an O vacancy near the interface of amorphous SiO2 on amorphous InGaZnO4 (model 2), 1.8 Å into the amorphous SiO2 from interface 1, total charge 0, reaction: among the atoms of Si-Si + H2S, a step that breaks In-O, In-O, In-O, Zn-O, O-H and Si-S and forms In-O, In-O, In-O, In-S, Zn-S, Zn-O and Si-H by RPBE (remark: one path at one site in one model; may include a change elsewhere in the stack; only one step of a longer route, starting from an intermediate; not checked against measurements) -> energy of the final state relative to the neutral site alone and H2S in the gas -1.29 eV
amorphous ZrF4 (a-ZrF4), reaction Zr(hfac)3* + F* + Hhfac(g) → Zr(hfac)4* + HF(g) at a top Zr atom (originally bonded to 6 F), surface area of 1.39 nm² per cell by RPBE//r2SCAN+rVV10 (remark: not checked against measurements; a state may be metastable; crowded by its periodic images; one site of one small amorphous model) -> reaction energy of the ligand's uptake 0.79 eV
amorphous In-Ga-Zn oxide (In:Ga:Zn = 2:1:3), O atom (neighbours Ga at 1.81 Å (which has 4 O), Zn at 2.05 Å (4 O), In at 2.16 Å (6 O)), defect-free, quenched sample 5, 1 eV broadening, energy scale calibrated to ZnO's measured peak by LAK with a full core hole on r2SCAN geometries (remark: not checked against measurements; a learned potential made the glass) -> peak cross-section of the O K-edge absorption (1st of 2 peaks) 0.94 Mb, peak cross-section of the O K-edge absorption (2nd of 2 peaks) 0.99 Mb
Ga3AlP4 [P-43m], Y on Al's site, an ordered alloy, in the growth that favours it most, with chemical potentials relative to the elements of -2.7 eV for Y and -0.44 eV for Al by r2SCAN with HSE06 band edges (remark: the defect may not keep this charge in a larger cell; not checked against measurements) -> formation energy with Fermi level at valence band top (charge -1) 5.13 eV
alpha-quartz SiO2 [P3221], aluminum-carbon pair (Al_Si–C_Si), net magnetization 2 μB (q = +1), 1 μB (q = 0) by r2SCAN + one-dimensional multiphonon theory with HSE06 coupling (remark: from an extrapolated curve; such values missed their lab check badly, and real capture can be far faster) -> direct multiphonon capture cross-section at 300 K (hole capture at charge 0) 2.8e-16 cm²
orthorhombic Hf0.5Zr0.5O2 slab between the (111) surfaces of two TiN electrodes, Zr atom (bonded to 7 O at 2.02 to 2.41 Å; 4.0 Å from the defect's centre; 2.7 Å into the orthorhombic Hf0.5Zr0.5O2 from the electrode's outer plane that the polarization points towards) at Cl on O's site (1.6 Å into the orthorhombic Hf0.5Zr0.5O2 from the electrode's outer plane that the polarization points towards) in a stack by LAK ΔSCF on r2SCAN geometries (remark: atoms' shifts narrowly missed their lab check; one small model of the interface; includes a wider rearrangement of the stack; atoms move off their sites; the stack's own moments are left out; a final state screened by an electron from the metal, up to 1 eV under the poorly screened one; the oxide's binding energies are probably too high) -> difference of the Zr 3d binding energy from that of gaseous ZrF4 (the solid's counted from the Fermi level, and the gas's from the vacuum level) -9.15 eV
fluorinated α-Al2O3(0001) slab, 5.1 F nm⁻² terminal and 5.1 F nm⁻² bridging, recoil ejection of F from the surface, F atom 2.33 Å below the topmost atom, with 3 F-Al bonds to the surface, 14.99 eV recoil along the outward surface normal, 1.37 nm² cell, 0 K, single trajectory by r2SCAN molecular dynamics -> force pulling the F back (at 45.65 fs) 1.13 eV/Å, force pulling the F back (at 58.72 fs) 0.52 eV/Å, force pulling the F back (at 71.16 fs) 0.27 eV/Å
the aqueous cleavage of the Ge-O bond of Ge(OH)3-OGe(OH)3 (a cluster model of GeO2) by H3PO4, 1 further explicit water, etchant at 1 mol/L, an alternative to the lowest path found, associative path by PBE0-D3(BJ)/SMD//B3LYP-D4 (remark: this method missed its lab check) -> Gibbs energy barrier at 25 °C (largest rise from the reactants or any minimum reached first) 46.9 kJ/mol